First-principles data

formula & case & method & remark & result \\
\hline
α-cristobalite SiO2(101) with 4.9 single silanols per nm² & band of the O-H stretch of hydrogen-bonded OH bonded to Si (one mode per cell) at the reacting site before the step O-HfCl2(OH)* + H2O → O-HfCl(OH)2* + HCl (earlier: HfCl4 binds at O-H and loses Cl as HCl, then H2O replaces the grafted group's Cl with OH, releasing HCl), 1.6 nm² cell & PBEsol & not checked against measurements & integrated IR absorption intensity per cell, polarised along the surface normal 330 km/mol \\
β-Si$_3$N$_4$(0001) with surface densities of 6.0 nm⁻² for NH$_2$ and 6.0 nm⁻² for NH & band of the bend of CH bonded to two C (mixed with the C-C stretch of CH bonded to two C; the highest in wavenumber of 9 such; one mode per cell) at the reacting site after the step N-H* + SiPh(OMe)3 → N-SiPh(OMe)2* + MeOH, A$_{cell}$ = 1.5 nm² & PBEsol & not checked against measurements; the product may have lower forms; rough, from few k-points & in-plane infrared intensity I$_x$ + I$_y$ per cell 0.6 km/mol \\
OH-terminated amorphous Al$_2$O$_3$ (7.2 OH nm⁻²) & band of the O-H stretch of hydrogen-bonded OH bonded to two Al (the lower in wavenumber of 2 such; one mode per cell), A$_{cell}$ = 1.1 nm² & PBEsol & not checked against measurements; one small patch, and a learned potential made the glass; rough, from few k-points & in-plane infrared intensity I$_x$ + I$_y$ per cell 1400 km/mol \\
clean AlN(10$\bar{1}$0) & band of the antisymmetric C-H stretch of CH3 bonded to N (the highest in wavenumber of 3 such; one mode per cell) at the reacting site after the step Hf(NMe2)4 → Hf(NMe2)3* + NMe2*, A$_{cell}$ = 0.9 nm² & PBEsol & not checked against measurements; the product may have lower forms; rough, from few k-points & in-plane infrared intensity I$_x$ + I$_y$ per cell 36 km/mol \\